Simulation summary

Within rVV10, GeSSe3W (Pm) (fixed SnWSSe3 cell) is found to have a density of states within about 0.2 eV of the Fermi level of 0.228 states/eV per atom. SSeSi (Ima2) was studied in PBEsol+D3, where its hole mass (harmonic mean over directions) equals 1.270 m_e. Within HSE06, CuIn5Ni2 (Imm2) (P = 4 GPa) is found to have a calculated band gap of 0.00 eV. Ag3AuIn8 (Ibam) was studied in HSE12 (remark: doubtful: it includes the strain energy of another functional's geometry), where its energy relative to the P422 order equals -1.248 meV/atom.